DFT results

| formula | symmetry | method | result |
|---|---|---|---|
| monoclinic W<sub>4</sub>Nb<sub>2</sub>Ta<sub>3</sub> | C2/m, #12 | r²SCAN | Ta 5d partial density of states at the Fermi level per eV per Ta atom 0.61; Nb 4d partial density of states at the Fermi level per eV per Nb atom 0.83; W 5d partial density of states at the Fermi level per eV per W atom 0.55 |
| cubic Rh<sub>7</sub>Sc<sub>4</sub>Ge<sub>6</sub> | Im-3m, #229 | r²SCAN | imaginary part of the dielectric constant due to interband transitions at 3 eV 16; imaginary part of the dielectric constant due to interband transitions at 5 eV 8.1 |
| tetragonal Ta<sub>3</sub>ZrC<sub>4</sub> | I4/mmm, #139 | r²SCAN | spectral width of the hyperbolic regime 0.00 eV; average interband ε₂ between 800 and 2500 nm 13 |
| orthorhombic Au<sub>5</sub>Sr<sub>6</sub>Sb | Immm, #71 | r²SCAN | optical dielectric constant (real part, 633 nm) -2.2; ε″(633 nm) 10 |